DFT results

rutile SnO2, nitrogen–vacancy complex (NO–VO), net charge +2, spin state S = 1/2, defect symmetry ~C2v
functional: DD-PBE0 on HSE06 geometries
sum of N atomic spin populations: 0.94 electrons
sum of O atomic spin populations: 0.09 electrons
sum of Sn atomic spin populations: -0.03 electrons

Si-I, nitrogen at an interstitial site (N(i)), q = 0, S = 1/2, approximate Cs symmetry
functional: DFT-HSE06
sum of N atomic spin populations: 0.02 electrons
sum of Si atomic spin populations: 0.98 electrons

Si2N2O (Cmc21), vacancy of N, charge +2, spin 1/2, about C1 symmetry
functional: r2SCAN on HSE06 geometries
remark: this charge is never the stable one
sum of N atomic spin populations: 0.25 electrons
sum of O atomic spin populations: 0.09 electrons
sum of Si atomic spin populations: 0.66 electrons

beta-Si3N4 (#176), yttrium replacing silicon (YSi), charge state +1, S = 1, approximately Cs symmetry
functional: PBEsol on HSE06 geometries
sum of N atomic spin populations: 1.96 electrons
sum of Si atomic spin populations: 0.04 electrons
sum of Y atomic spin populations: 0.00 electrons

wurtzite ZnO, nitrogen replacing oxygen (NO), q = 0, S = 1/2, approximate Cs symmetry
functional: DFT-HSE06
remark: its structure isn't quite that of the measured centre
sum of N atomic spin populations: 0.69 electrons
sum of O atomic spin populations: 0.17 electrons
sum of Zn atomic spin populations: 0.13 electrons

cubic Y2O3 (Ia-3), N on O's site, charge +3, spin 1, about C1 symmetry
functional: PBEsol on HSE06 geometries
remark: this charge is never the stable one
sum of N atomic spin populations: 1.19 electrons
sum of O atomic spin populations: 0.73 electrons
sum of Y atomic spin populations: 0.08 electrons

quartz (SiO2) (#154), nitrogen at an interstitial site (N(i)), -2 charge state, S = 1/2, symmetry close to C1
functional: DFT-HSE06
remark: this charge is never the stable one
sum of N atomic spin populations: 0.72 electrons
sum of O atomic spin populations: 0.29 electrons
sum of Si atomic spin populations: 0.00 electrons

anatase TiO2 (I41/amd), N on O's site, charge 0, spin 1/2, about C2v symmetry
functional: DD-PBE0 on HSE06 geometries
remark: this charge is never the stable one
sum of N atomic spin populations: 0.81 electrons
sum of O atomic spin populations: 0.22 electrons
sum of Ti atomic spin populations: -0.03 electrons